Formula & Method & Remark & Result \\
\hline
a single Y adatom on θ-TaN(0001), with a full layer of NH in the places of the next N & rev-vdW-DF2 & it has partly or wholly broken a bond of the surface; an idealized termination & distance to the closest H atom at the energetically most favorable site 2.09 Å; adatom z coordinate at its ground-state site, with the clean surface's topmost atom at z = 0 0.49 Å; Bader charge at the lowest-energy site 1.92 e; abs(ms) of the adatom from Hirshfeld partitioning, lowest-energy adsorption site 0.00 Bohr magnetons \\
a single Na adatom on TiN(111), with a full layer of NH in the places of the next N & r²SCAN+rVV10 & an idealized termination & shortest interatomic distance to H at the top of the lowest hopping barrier 2.28 Å; height above the topmost atom of the clean surface at the saddle point of the lowest-barrier hop 0.72 Å; atoms-in-molecules (AIM) charge at the saddle point of the minimum-barrier hop 0.83 e; adatom local spin magnetic moment, magnitude, by Hirshfeld analysis at the saddle of the minimum-barrier hop 0.00 Bohr magnetons \\